Simulation summary

Calculations on interstitial oxygen paired with hydrogen at an interstitial site in alpha-alumina (charge 0, spin 1/2, about C1 symmetry, nucleus: Al with 6 O at 1.80 to 2.24 Å, 1.8 Å from the atom with the most spin) with HSE06 (remark: this charge is never the stable one) yield an e²qQ/h of ²⁷Al of 7.94 MHz, an EFG asymmetry parameter η of 0.80, a local spin population from Voronoi analysis of -0.006 electrons, a s-projected spin magnetization within the atom's PAW sphere of -0.002 electrons, a PAW-sphere p spin population of the atom of -0.004 electrons and a d-orbital spin population in the atom's PAW sphere of -0.001 electrons.